DFT results

Q: What does r2SCAN+rVV10 give for a single Ru adatom on the Cu_0.75In_0.25 top layer of Cu(100) (remark: the adatom is metastable, as it's lower once it enters or rearranges the surface; the added element's arrangement is assumed)?
A: The nearest-neighbour distance to Cu at the preferred adsorption site is 2.41 Å, the vertical adatom height in the most favourable adsorption site, referenced to the clean surface's outermost atom is 1.22 Å, the Bader charge at the lowest-energy site is -0.08 e and the absolute value of the Hirshfeld-projected spin moment on the adatom, most stable site is 2.19 μ_B.